First-principles data

| compound | symmetry | case | method | remark | result |
|---|---|---|---|---|---|
| SrPtZn | P63/mmc | - | rSCAN | doubtful | N(E) within ~0.4 eV of E$_F$ 0.337 states/eV per atom |
| BiInTl$_2$Br$_6$ | No. 146 | Tl-site Cd (Cd$_\text{Tl}$) (site 2 of 2), substitution level 1/8 | DFT-HSE06 | - | calculated largest E$_g$ near the Fermi energy 1.005 eV; calculated E$_{gap}$ (HOMO-LUMO) 0.847 eV; net spin magnetisation per cell 1 Bohr magnetons; largest local magnetic moment (spin contribution) 0.432 Bohr magnetons |